Crystal & System & Functional & Remark & in-plane strain imposed via the basal lattice parameter (positive = tensile) [%] & in-plane strain imposed via lattice parameter c (positive = tensile) [%] \\
\hline
rutile TiO2 with 2 Ti replaced by Ga and 1 oxygen vacancy in a supercell of 8 formula units & (101) epilayer commensurately strained on MoO2, most stable atomic arrangement identified, sp. gr. P1 & r2SCAN+rVV10 & not checked against measurements; for one orientation of the dopants; the film keeps a shear from its dopants' order & 5.84 & -6.49 \\
rutile TiO2 with 2 Ti replaced by La and 1 oxygen vacancy in a supercell of 8 formula units & (101) epilayer commensurately strained on MoO2, most stable atomic arrangement identified, sp. gr. P1 & DFT (LDA) & not checked against measurements; the rutile cell is probably only metastable; the rutile cell is partly reconstructed; for one orientation of the dopants; the film keeps a shear from its dopants' order & -2.96 & -9.04 \\